At the MACE-MPA-0+D3(BJ) (machine-learned potential) level, monoclinic Pt₂SnS₃Se₃ (Cm, #8) shows an E_form of -0.43 eV/atom.

According to r2SCAN, monoclinic In₂GaBAlSb₅ (C2, #5) has an E_form of -0.03 eV/atom.

At the LDA level, ScInGe2Sb2Te8 (R3m) (remark: doubtful: it includes the strain energy of another functional's geometry) shows an E_form of -0.30 eV/atom.

At the r2SCAN level, Mg4SnSiO8 (F-43m) shows an E_form of -2.72 eV/atom.

According to PBEsol, rhombohedral V₃WNb₂C₃ (R3, #146) has an E_form of -0.46 eV/atom.

According to SevenNet-0 (machine-learned potential), orthorhombic SnAl₄SiO₁₀ (Amm2, #38) has an E_form of -2.66 eV/atom.

According to MACE-MPA-0 (machine-learned potential), rhombohedral TiMg₂GeO₆ (R3, #146) has an E_form of -2.67 eV/atom.

At the optB88-vdW level, InGaSeTe (R3m) (remark: doubtful: it includes the strain energy of another functional's geometry) shows an E_form of -0.39 eV/atom.

At the r2SCAN level, PdPt3S3Te (Pm) (remark: doubtful: it includes the strain energy of another functional's geometry) shows an E_form of -0.42 eV/atom.

At the PET-OMat-S (machine-learned potential) level, monoclinic Zn₃MgCd₄Se₃Te₅ (Pm, #6) shows an E_form of -0.58 eV/atom.

At the r2SCAN level, hexagonal MoVN₂ (P6̄m2, #187) shows an E_form of -0.86 eV/atom.

According to PBE, trigonal GaInPSb (P3m1, #156) has an E_form of -0.07 eV/atom.

At the PBE+D3 level, tetragonal SnMg₂SiN₄ (I4̄, #82) (remark: doubtful: it includes the strain energy of another functional's geometry) shows an E_form of -0.92 eV/atom.

Measurements on PbTe (Fm-3m) find a formation enthalpy of -0.379 eV/atom (B1, 298 K). According to MACE-MPA-0 (machine-learned potential), altaite (PbTe) has an E_form of -0.43 eV/atom.

At the PBE+D3(BJ) level, a free-standing 2D crystal of monoclinic WNbTaSe₄S₂ (Cm, #8) (1-layer slab) shows an E_form of -0.76 eV/atom.

At the PW91 level, hexagonal InSr₃N₃ (P6₃/m, #176) shows an E_form of -0.76 eV/atom.

According to r²SCAN+D3(BJ), a sheet of Hf3SSe5 (Cm) (1 layer) has an E_form of -1.52 eV/atom.

At the PET-MAD-S 1.6 (machine-learned potential) level, cubic ScTh₃As₄ (Pm3̄m, #221) shows an E_form of -1.53 eV/atom.

At the r2SCAN level, monoclinic CSi₂ (Cm, #8) (remark: doubtful: it includes the strain energy of another functional's geometry) shows an E_form of 0.21 eV/atom.

At the PET-MAD-S 1.6+D3(BJ) (machine-learned potential) level, rhombohedral Al₅InN₆ (R3, #146) shows an E_form of -1.41 eV/atom.

In experiments on GeSe (Pnma), the formation enthalpy is -50.3 kJ/mol (298.15 K, fluorine combustion calorimetry). At the PET-OMat-S (machine-learned potential) level, alpha-GeSe (remark: doubtful: it includes the strain energy of another functional's geometry) shows an E_form of -0.22 eV/atom.

According to r²SCAN+rVV10, monoclinic ordered Sn₀.₂Si₀.₃Ge₀.₅ (C2, #5) (remark: doubtful: it includes the strain energy of another functional's geometry) has an E_form of 0.04 eV/atom.

At the PET-OMat-S (machine-learned potential) level, monoclinic Cd₃SeTe₂ (Cm, #8) shows an E_form of -0.51 eV/atom.

At the SevenNet-0 (machine-learned potential) level, trigonal MoSi₂C₃ (P3m1, #156) shows an E_form of -0.02 eV/atom.

According to PET-MAD-S 1.6 (machine-learned potential), Ga5N4As (Cm) has an E_form of -0.44 eV/atom.

Experimentally, SiS2 (Ibam) has a formation enthalpy of -250.6 kJ/mol (298 K). According to SevenNet-l3i5 (machine-learned potential), tetragonal SiS2 (I-42d) has an E_form of -0.64 eV/atom.

When RuO2 (P42/mnm) is measured, the formation enthalpy is -72 kcal/mol, or -1.04 eV/atom (298 K). At the PBEsol level, RuO2 (P42/mnm) shows an E_form of -1.16 eV/atom.

According to LDA, monoclinic Al₃Ga₃N₂P₄ (Cm, #8) has an E_form of -0.49 eV/atom.

According to PBE, orthorhombic ordered Sn₀.₅Ge₀.₅ (Fmmm, #69) has an E_form of 0.15 eV/atom.

According to PBEsol, orthorhombic Mo₂WSi₆ (C222, #21) has an E_form of -0.51 eV/atom.

According to SevenNet-0 (machine-learned potential), orthorhombic FeVB₂ (Amm2, #38) (remark: doubtful: it relaxed to a cell whose proportions differ from the given one's by over 8%) has an E_form of -0.64 eV/atom.

According to PBEsol, monoclinic Mg₈S₆SeTe (Cm, #8) has an E_form of -1.29 eV/atom.